r2SCAN meta-GGA run on C40 CrSi2 (P6222), Pb substituting for Si, 1 in 18 finished: theoretical widest band gap in the vicinity of the Fermi level = 0.437 eV, theoretical gap between the highest occupied and lowest unoccupied levels = 0.437 eV [lab value: undoped CrSi2 (P6222): band gap 0.3 eV (approximate)]
HSE06 hybrid DFT run on wadsleyite-type Zn2SiO4, Ga-on-Si substitution (GaSi), site fraction 1/4 (remark: doubtful) finished: theoretical widest band gap in the vicinity of the Fermi level = 3.319 eV, net magnetic moment of the simulation cell (spin only) = 0.000 μB, maximum spin magnetic moment on a single atom = 0.178 μB [lab value: undoped Zn2SiO4 (willemite, R-3): band gap 5.4 eV]
HSE06 hybrid DFT run on MgCd5S4Te2 (Cm), neutral S vacancy (site 2 of 4), 36-atom cell finished: theoretical widest band gap in the vicinity of the Fermi level = 2.101 eV, theoretical gap between the highest occupied and lowest unoccupied levels = 2.101 eV
r2SCAN+D3(BJ)-ATM run on MgSc2SnN4 (Pmm2) finished: theoretical widest band gap in the vicinity of the Fermi level = 1.097 eV, theoretical gap between the highest occupied and lowest unoccupied levels = 1.097 eV